Computed values

Within RPBE-D3//r2SCAN+rVV10, acetic acid adsorbed on α-cristobalite SiO2(101) with 4.9 F per nm² (adsorbed as the whole molecule, 0.61 per square nanometre) (remark: not checked against measurements) is found to have a ΔE_ads (negative means binding) of -0.40 eV.

I2 adsorbed on Si-terminated CoSi2(111) was studied in optB88-vdW//rev-vdW-DF2 (remark: the same calculation in rev-vdW-DF2 missed its lab check; some starts fell apart, so it may be short-lived), where its binding energy to the surface (negative if bound) equals -1.13 eV and its E_form using HI gas and H2 gas as references equals -1.17 eV.

Within rev-vdW-DF2//r2SCAN+rVV10, ZrCp(NMe2)3 adsorbed on bare MgO(100) (adsorbed as the whole molecule, 0.71 per square nanometre) (remark: not checked against measurements; a bond of the surface opens) is found to have a ΔE_ads (negative means binding) of -0.83 eV.

Within rev-vdW-DF2, trimethylaluminium on clean Cu(110) (adsorbed as the whole molecule, 0.93 per square nanometre) (remark: the same calculation in r2SCAN+rVV10 missed its lab check; counts from the monomer, though the vapour can be largely dimers) is found to have a ΔE_ads (negative means binding) of -1.37 eV.

Within rev-vdW-DF2, MeCpH adsorbed on Ir(211) (MeCpH: 1-methylcyclopentadiene) (remark: this method missed its lab check) is found to have a binding energy to the surface (negative if bound) of -3.40 eV and an E_form using CH4 gas and H2 gas as references of 3.07 eV.

MoCl5 adsorbed on Mo(110) precovered with 6.2 O per nm² (1.12 nm² cell) was studied in optB88-vdW//rev-vdW-DF2 (remark: the same calculation in rev-vdW-DF2 missed its lab check on clean surfaces; the layer rearranges into a higher form than its reference, and a lower one may exist; it may split as it lands), where its binding energy to the surface (negative if bound) equals -5.15 eV.

Si2Cl6(ads) on clean Ta(110) (adsorbed as the whole molecule, 0.81 per square nanometre) was studied in rev-vdW-DF2 (remark: the same calculation in r2SCAN+rVV10 missed its lab check; at best metastable, as a reacted form is lower in r2SCAN+rVV10), where its ΔE_ads (negative means binding) equals -0.48 eV.

atomic O adsorbed on bare rutile GeO2(110) (coverage 0.93 per nm²) was studied in HSE06-D3//r2SCAN+rVV10 (remark: not checked against measurements; depends on the slab's thickness), where its ΔE_ads (negative means binding) equals -1.46 eV and its adsorption energy relative to ½ O2 equals 1.25 eV.